Calculated properties

Task: estimate the PBEsol result for Zn2SSe (P63mc, hexagonal).
Answer: energy of formation -0.74 eV/atom

Q: What does HSE06 give for cadmium thiogallate (P-42m, tetragonal)?
A: The energy of formation is -0.78 eV/atom.

Q: What does r2SCAN+D3(BJ) give for SbSe2S3F (P1)?
A: The energy of formation is -0.46 eV/atom.

Q: What does PBEsol give for SnZrBa4O8 (Cmmm, orthorhombic)?
A: The energy of formation is -2.87 eV/atom.

Q: What does MACE-MPA-0 (machine-learned potential) give for Fe3PbSi2 (P-6m2)?
A: The energy of formation is 0.10 eV/atom.

Task: estimate the r2SCAN result for Sn2AuInCu2 (P-4m2, tetragonal).
Answer: energy of formation -0.01 eV/atom

Task: estimate the HSE06 result for TlNaTe2 (P-6m2, hexagonal) (remark: doubtful: it includes the strain energy of another functional's geometry).
Answer: energy of formation -0.52 eV/atom

Task: estimate the mBEEF result for Sc3Cd3As3SeS2 (Cm, monoclinic).
Answer: energy of formation -0.94 eV/atom

Task: estimate the r2SCAN+rVV10 result for GaBiS3 (P21/m, monoclinic) (remark: doubtful: it includes the strain energy of another functional's geometry).
Answer: energy of formation -0.63 eV/atom

Task: estimate the r2SCAN+rVV10 result for Sn4S2Se5Te (P3m1).
Answer: energy of formation -0.42 eV/atom

Q: What does PET-OMAD-S (machine-learned potential) give for Pb3Zn3Se5Te (P3m1, trigonal)?
A: The energy of formation is -0.40 eV/atom.

Task: estimate the HSE06 result for PbCdSe2 (Pmc21, orthorhombic).
Answer: energy of formation -0.59 eV/atom

Q: What does PET-OMat-S (machine-learned potential) give for V4WTa (Cmmm, orthorhombic)?
A: The energy of formation is 0.00 eV/atom.

Q: What does PBEsol give for V2Hf4CN (P-3m1, trigonal)?
A: The energy of formation is -0.49 eV/atom.

In the lab, Bi2Te3 (R-3m) shows a formation enthalpy of -77.4 kJ/mol (298 K).
Task: estimate the optB86b-vdW result for bismuth(III) telluride (Pnma, orthorhombic) (remark: doubtful: it includes the strain energy of another functional's geometry).
Answer: energy of formation -0.18 eV/atom

Q: What does r2SCAN+rVV10 give for BaPbBiTaO6 (Cm)?
A: The energy of formation is -2.39 eV/atom.

Q: What does r2SCAN give for NbTi2N3 (Immm, orthorhombic)?
A: The energy of formation is -1.68 eV/atom.

Q: What does PET-MAD-S 1.6 (machine-learned potential) give for Ag4Zn2InGa (Cmmm)?
A: The energy of formation is 0.01 eV/atom.

Q: What does SevenNet-l3i5 (machine-learned potential) give for CrTi5 (P-1, triclinic)?
A: The energy of formation is 0.01 eV/atom.

Task: estimate the LDA result for Nb6IrRh (Pm-3).
Answer: energy of formation -0.35 eV/atom

Task: estimate the rSCAN result for Al2InNP2 (P3m1, trigonal).
Answer: energy of formation -0.60 eV/atom

Q: What does TPSS give for TaTiAl (P4/nmm, tetragonal) (remark: doubtful: it includes the strain energy of another functional's geometry)?
A: The energy of formation is -0.12 eV/atom.

Task: estimate the HSE06 result for In3Ti (I4/mmm, tetragonal).
Answer: energy of formation -0.08 eV/atom

Task: estimate the HSE06 result for RuSbAs (Pmn21, orthorhombic).
Answer: energy of formation -0.50 eV/atom

Q: What does r2SCAN+rVV10 give for WMoS4 (Amm2) (remark: doubtful: it includes the strain energy of another functional's geometry)?
A: The energy of formation is -1.01 eV/atom.

Task: estimate the SCAN+rVV10 result for Ti3STe5 (P3m1, trigonal).
Answer: energy of formation -0.89 eV/atom

Task: estimate the PET-OMat-S (machine-learned potential) result for VW4NbC6 (P-6m2, hexagonal).
Answer: energy of formation -0.20 eV/atom

Q: What does r2SCAN+rVV10 give for Ga5P3As2 (R3m, rhombohedral) (remark: doubtful: it includes the strain energy of another functional's geometry)?
A: The energy of formation is -0.47 eV/atom.

Task: estimate the r2SCAN result for GaPt2CaSi (I4mm, tetragonal).
Answer: energy of formation -0.94 eV/atom

Task: estimate the r2SCAN result for CdZnGeSiAs4 (I-4, tetragonal).
Answer: energy of formation -0.15 eV/atom

Q: What does SOGGA give for NbTaAsP (Pc, monoclinic)?
A: The energy of formation is -0.88 eV/atom.

Task: estimate the r2SCAN result for Al3Ca2Ge (P-6m2, hexagonal).
Answer: energy of formation -0.37 eV/atom